Simulation summary

formula  symmetry  system  method  remark  result
InAl3P3Sb  Pmm2, orthorhombic  -1% [001] uniaxial strain  rev-vdW-DF2  -  average volume per atom 24 A^3/atom
Ag2TiS3  Cc  -  PBEsol  doubtful  electron effective mass 1.12 m_e
VAu  Pm-3m, cubic  -  MS2  doubtful: it includes the strain energy of another functional's geometry  total energy with respect to the P21/m structure 50.85 meV atom⁻¹
YbI2 (ytterbium(II) iodide)  Pnnm, orthorhombic  shear strain of +3.6% between the [001] and [100] directions  PBEsol  -  lowest photon energy hν with α ≥ 10 μm⁻¹ 4.393 eV; reflectivity R(λ = 589 nm) 14.52 %; real part of the complex refractive index at 589 nm 2.231; k (589 nm) 0.000; real part of the complex refractive index at 193 nm 2.075; k (193 nm) 1.762
CdSnSTe  P2/m, monoclinic  -  r²SCAN  -  average volume per atom 26 A^3/atom
MgMnCl6  P312, trigonal  -  TASK  -  net magnetic moment μ 0.4 Bohr magnetons per atom
Sc3SiS2  Immm, orthorhombic  (001) plane strained biaxially by -1%  r²SCAN  -  distance from S to its farthest first-shell neighbor 2.659 Å; out-of-plane strain normal to (001) 0.607 %
Ga2AlB2P5  R3m  +2% uniaxial strain along [0001], other dimensions held  r²SCAN  -  average distance from each atom to its closest neighbor 2.153 Å; shortest Ga–neighbor distance in the first coordination shell 2.283 Å; distance from Ga to its farthest first-shell neighbor 2.371 Å
Hf3Te2  I4/mmm, tetragonal  -  HSE12  -  electronic DOS in a window of about ±0.2 eV centered on the Fermi energy 0.272 states/eV per atom
CoPd2PtGe8  C2  -  HSE06  -  calculated electronic band gap 0.0 eV
TiSb3P  Pm  +2% uniaxial strain along [010]  optPBE-vdW  -  average volume per atom 25 A^3/atom
Mo2Cr3C2  C2/m, monoclinic  -  HSE06  -  average volume per atom 10 A^3/atom
FeAu  P4/mmm  -  PBEsol  -  net magnetic moment μ 1.5 Bohr magnetons per atom
Cu2MnGeS4  I-42m  -1% biaxial strain in the (001) plane  PBEsol+DMFT  -  largest paramagnetic-state d-shell local moment at long times 4.749 μ_B; maximum instantaneous local moment of a d shell 4.777 μ_B
Z-phase NbCrN  -  +0.5% [110] uniaxial strain  r²SCAN  -  mean ε_trans -0.095 %
MnFe2Pd2Ni7  Pmm2, orthorhombic  (001) plane strained biaxially by +1.5%  MACE-MPA-0 (machine-learned potential)  -  average volume per atom 12 A^3/atom